Computed values

Within ωB97M-V//ωB97X-D3(BJ), gaseous Sn(SiMe3)Cl2 (name: dichloro(trimethylsilyl)tin) (remark: not checked against measurements) is found to have an AEA of 2.80 eV.